First-principles data

CaBe2Ge2 in P4/nmm was studied in PET-OMAD-S (machine-learned potential), where its formation energy from the elements equals -0.3 eV atom⁻¹.
Within LDA, cubic Na₃PSe₃ in No. 198 is found to have a formation energy from the elements of -0.8 eV atom⁻¹.
monoclinic Co-Ru compound CoRu in No. 10 was studied in MACE-MPA-0 (machine-learned potential), where its formation energy from the elements equals 0.2 eV atom⁻¹.
Ba4SrV5O14 in P-3m1 was studied in PBE+U, where its formation energy from the elements equals -2.9 eV atom⁻¹.